Task: estimate the HSE06 on r2SCAN geometries result for the Sb knock-on in aluminium antimonide (F-43m) (bonded to 4 Al, 144-atom cell at 0 K, kicked about 3° off [100], 52° from pointing at a bonded neighbour, on a line that passes 2.0 Å from the Al atom 4.7 Å ahead, one trajectory after a recoil of 13.1 eV) (remark: not checked against measurements).
Answer: trajectory's peak potential energy above that of the defect-free crystal 11.23 eV

Q: What does r2SCAN molecular dynamics give for a recoiling P atom in InP (F-43m) (bonded to 4 In, 144-atom cell at 0 K, kicked along [-0.2 -1 -0.57], 29° from pointing at a bonded neighbour, on a line that passes 1.2 Å from the In atom 2.2 Å ahead, one trajectory after a recoil of 14.3 eV)?
A: The potential energy relative to the perfect crystal at 433.84 fs is 9.52 eV and the potential energy relative to the perfect crystal at 652.87 fs is 8.72 eV.

Task: estimate the RPBE on r2SCAN geometries result for a recoiling N atom in BN (hexagonal BN structure, bonded to 3 B, 192-atom cell at 0 K, at r2SCAN+rVV10's lattice, kicked along [1 -0.27 -0.73 -0.74], 64° from pointing at a bonded neighbour, on a line that passes 0.7 Å from the B atom 4.0 Å ahead, one trajectory after a recoil of 29.7 eV) (remark: not checked against measurements).
Answer: trajectory's peak potential energy above that of the defect-free crystal 21.12 eV

Q: What does r²SCAN give for the Ga knock-on in gallium mononitride (P6_3mc) (wurtzite structure, bonded to 4 N, 192-atom cell at 0 K, kicked about 3° off [0001], 3° from pointing at a bonded neighbour, on a line that passes 0.1 Å from the N atom 1.9 Å ahead, one trajectory after a recoil of 42.8 eV) (remark: not checked against measurements)?
A: The trajectory's peak potential energy above that of the defect-free crystal is 33.27 eV.

Q: What does HSE06 on r2SCAN geometries give for the O knock-on in disilicon dinitride oxide (sinoite structure, axes c < b < a, bonded to 2 Si, 200-atom cell at 0 K, kicked along [-0.39 1 -0.21], 48° from pointing at a bonded neighbour, on a line that passes 0.6 Å from the N atom 2.6 Å ahead, one trajectory after a recoil of 22.6 eV) (remark: not checked against measurements)?
A: The trajectory's peak potential energy above that of the defect-free crystal is 18.89 eV.